Simulation summary

PBEsol on HSE06 geometries predicts that a chlorine dopant on an oxygen site adjacent to a niobium dopant on a zirconium site (Cl_O–Nb_Zr) in monoclinic ZrO2 (charge +1, spin 1/2, on the O site with 3 Zr at a mean 2.09 Å, about C1 symmetry, nucleus: Zr with 7 O at 2.04 to 2.26 Å, 3.35 Å from the atom with the most spin) (remark: hardly checked against measurements for such a metal; the isotropic part is numerically unsure by about 3 MHz; the isotropic part lacks core polarization) has a ⁹¹Zr isotropic hyperfine coupling constant of -12.9 MHz.